Calculations on the (0001) surface of CuGeAsTe (space group R3m) with the study of adsorption in HSE06+D4 (starting from r2SCAN+rVV10's structures) yield a HSE06-D4 adsorption energy of COOH of -0.61 eV.